1. HoInTe₂ (R-3m, rhombohedral): r2SCAN+rVV10 D_calc 6.76 g/cm^3, signed distance to the hull of all other phases (positive above) 21 meV/atom, density of states at the Fermi level 0.02 per eV per atom